| Formula | System | Method | Remark | Result |
|---|---|---|---|---|
| amorphous In2O3 | In atom (bonded to 5 O at 2.04 to 2.22 Å) (the lower in coupling of 2 such), defect-free, melt-quenched sample 1 | r2SCAN | such values missed their lab check, which had only other elements; a learned potential made the glass; the sign means little, as η is near 1 | quadrupole coupling constant C_Q of ¹¹⁵In -219 MHz; EFG asymmetry parameter η 0.92 |
| low-density a-InGaZnO4 (ρ = 4.75 g/cm³) | In atom (bonded to 5 O; 2.63 Å from the defect) at interstitial H (charge +1; as a hydroxyl; nearest metals In at 2.6 Å, In at 2.6 Å, Ga at 2.8 Å, Zn at 3.4 Å and In at 3.5 Å) | r2SCAN | such values missed their lab check, which had only other elements; a learned potential made the glass; the sign means little, as η is near 1 | quadrupole coupling constant C_Q of ¹¹⁵In -144 MHz; EFG asymmetry parameter η 0.90 |
| amorphous multicomponent oxide with In, Ga and Zn cations in a mole ratio of 2:1:1 | In atom (bonded to 5 O; 3.79 Å from the defect) at an O vacancy holding two H (charge +2; as one H on metal and a hydroxyl; the missing O was bonded to 1 In, 1 Ga and 1 Zn; nearest metals Ga at 1.8 Å, Zn at 2.1 Å, In at 2.1 Å, Ga at 3.0 Å and Zn at 3.6 Å) | HSE06 on r²SCAN geometries | such values missed their lab check, which had only other elements; a learned potential made the glass; includes a lasting rearrangement of the glass | quadrupole coupling constant C_Q of ¹¹⁵In 179 MHz |
| amorphous In-Ga oxide (In:Ga = 2:1) | In atom (bonded to 5 O at 2.06 to 2.26 Å), defect-free, quenched sample 2 | HSE06 on r²SCAN geometries | such values missed their lab check, which had only other elements; a learned potential made the glass; the sign means little, as η is near 1 | quadrupole coupling constant C_Q of ¹¹⁵In 305 MHz |